First-principles data

PBEsol gives intermetallic NiTa7 [P4/mmm] (at the lattice parameters of TiTa7) a density of states within about 0.2 eV of the Fermi energy of 0.748 states/eV per atom. HSE12s predicts that Co4Ga3Ge [P4/mmm] has a density of states within about 0.2 eV of the Fermi energy of 0.347 states/eV per atom, a DOS spin polarization near E_F of -40.97 % and a maximum local spin moment of 2.007 Bohr magnetons. mBEEF gives Ti3NbCN3 [P4/mmm] a density of states within about 0.2 eV of the Fermi energy of 0.384 states/eV per atom. MS2 predicts that HfTa2C3 [Immm] has a density of states within about 0.2 eV of the Fermi energy of 0.272 states/eV per atom. mBEEF predicts that the palladium tin fluoride PdSnF6 [R-3] has a density of states within about 0.2 eV of the Fermi energy of 0.795 states/eV per atom. SOGGA gives intermetallic MgPt2In [P4/mmm] a density of states within about 0.2 eV of the Fermi energy of 0.269 states/eV per atom, a C11 of 162.4 GPa, a C12 of 175.1 GPa, a C13 of 116.1 GPa, a C33 of 268.6 GPa and a C44 of 77.18 GPa. PBEsol gives intermetallic Ir5Ni [P4/mmm] (under biaxial strain of +2% in the (110) plane) a density of states within about 0.2 eV of the Fermi energy of 1.131 states/eV per atom, an E_strain of 19.02 meV atom⁻¹ and an average of the two in-plane principal stresses (tension taken as positive) of 10.92 GPa. HSE06 predicts that TiVSi [P4/nmm] has a density of states within about 0.2 eV of the Fermi energy of 0.427 states/eV per atom. r2SCAN gives intermetallic HfZr2Al [I4/mmm] a density of states within about 0.2 eV of the Fermi energy of 0.769 states/eV per atom, a Fermi velocity averaged over the Fermi surface of 3.483 10⁵ m/s, an unscreened plasma energy averaged over polarisation directions of 3.802 eV, an intraband plasma energy for polarisation parallel to the basal plane of 4.337 eV, a Drude plasma frequency for light polarized along c of 2.397 eV and a mean ρ_0 × λ over crystal directions of 13.94 10⁻¹⁶ Ω m². PBEsol predicts that B2 TiAl [Pm-3m] has a density of states within about 0.2 eV of the Fermi energy of 1.166 states/eV per atom, a Fermi velocity averaged over the Fermi surface of 2.712 10⁵ m/s and a total energy with respect to the P4/mmm structure of 141.5 meV atom⁻¹. r2SCAN+D3(BJ) gives the tantalum titanium molybdenum sulfide TaTiMoS6 [P3m1] a density of states within about 0.2 eV of the Fermi energy of 0.400 states/eV per atom. PBEsol predicts that intermetallic RhCu2Al [F-43m] has a density of states within about 0.2 eV of the Fermi energy of 0.433 states/eV per atom, a Fermi velocity averaged over the Fermi surface of 6.515 10⁵ m/s, a C11 of 174.4 GPa, a C12 of 187.0 GPa, a C44 of 110.2 GPa and an unscreened plasma energy averaged over polarisation directions of 6.770 eV. PBEsol gives TaVN2 [Pmma] a density of states within about 0.2 eV of the Fermi energy of 0.364 states/eV per atom, an isotropic shear modulus μ (Hill approximation) of 223.5 GPa, a Hill-averaged Young's modulus of 550.1 GPa, a Hill-averaged Poisson ratio of 0.231, a longitudinal wave velocity of the polycrystalline aggregate of 7.531 km s⁻¹ and a polycrystalline transverse sound velocity of 4.456 km s⁻¹. r2SCAN predicts that intermetallic Pt2CuAl [Fm-3m] has a density of states within about 0.2 eV of the Fermi energy of 0.439 states/eV per atom, a Fermi velocity averaged over the Fermi surface of 6.605 10⁵ m/s and a total energy with respect to the P4/mmm structure of 39.46 meV atom⁻¹. r2SCAN predicts that the cobalt gold silicide Co2AuSi2 [P4/mbm] has a density of states within about 0.2 eV of the Fermi energy of 0.313 states/eV per atom. optB88-vdW predicts that Nb2V2CN3 [P3m1] has a density of states within about 0.2 eV of the Fermi energy of 0.555 states/eV per atom.